DFT results

## elementary step MoBr4* + SiH3* → MoBr3* + SiH3Br* on Si-terminated Mo5Si3(110)
RPBE//rev-vdW-DF2 results
remark: this method puts whole depositions too far uphill
reaction energy for separately adsorbed reactants and products: -1.08 eV

## cyclo[C(CH2CH3)(SiH3)CHCHCHCH]* dissociating to (EtCp)* + SiH3* on the nickel/silicon-terminated NiSi(010) surface (axes b < a < c)
RPBE//rev-vdW-DF2 results
remark: not checked against measurements; a pose with a barely broken bond is lower
reaction energy for separately adsorbed reactants and products: -0.32 eV

## Ge(111) with one H bonded to every outermost Ge atom, etch step (*Ge)GeHCl2 + H(g) → *Ge• + GeH2Cl2(g) (H• breaking the last Ge-Ge back bond), 1.25 nm² surface cell
HSE06-D3(BJ)//r2SCAN+rVV10 results
remark: not checked against measurements
ΔE_rxn (separated reactants → separated products, most favourable site found): -0.55 eV

## C2H2* → CHC* + H* on D0₂₃-ZrAl3(110), Al-terminated
optB88-vdW//rev-vdW-DF2 results
remark: not checked against measurements
reaction energy for separately adsorbed reactants and products: 0.78 eV